First-principles data

At the B3LYP-D4/C-PCM level, the second transition state in the aqueous cleavage of the Ge-Ge bond of GeF3-GeH3 (a cluster model of germanium) by HF2⁻ (3 further explicit waters, etchant at 1 mol/L, associative path; at this point: Ge-F forms and H transfer) shows an internuclear distance of the scissile Ge–Ge bond to the leaving group of 2.438 Å, a modulus of the imaginary frequency ω$_i$ of 142 cm^-1, a length of the partially formed Ge-F bond of 2.438 Å and an angle between the forming bond and the leaving-group bond of 78 deg.